[HSE06] TiMoGe (Pmm2, no. 25) (remark: doubtful: it includes the strain energy of another functional's geometry): ΔEf = -0.46 eV per atom
[LDA] Sc3ZnAl3Si2 (P-62m, no. 189): ΔEf = -0.63 eV per atom
[LDA] SnBr2I2 (C2/c): ΔEf = -0.82 eV per atom
[PET-OMat-S (machine-learned potential)] AgSb2Sn (P4mm, no. 99): ΔEf = 0.17 eV per atom
[RPA@r2SCAN] Ba2ZrTiO6 (Fm-3m, no. 225): ΔEf = -3.48 eV per atom
[LDA] ordered Mg0.8Zn0.2O (I4/m, no. 87) (remark: doubtful: it includes the strain energy of another functional's geometry): ΔEf = -2.76 eV per atom
[rev-vdW-DF2] GeS2 (P6_3/mmc, no. 194): ΔEf = -0.02 eV per atom [experimental value: GeS2 (phase not stated): formation enthalpy = -125.4 kJ/mol (298 K)]
[r2SCAN+SOC] Mg3Si2 (P4/mbm): ΔEf = -0.05 eV per atom
[PBEsol] TiBC (P63/mmc): ΔEf = -0.60 eV per atom
[r2SCAN] Pd5Sn (R32, no. 155): ΔEf = -0.35 eV per atom
[MS-PBEl] ordered IrIn0.5Al0.5 (P4/mmm, no. 123): ΔEf = -0.49 eV per atom
[MS0] Pd3MgCu2 (P-3m1, no. 164) (remark: doubtful: it includes the strain energy of another functional's geometry): ΔEf = -0.20 eV per atom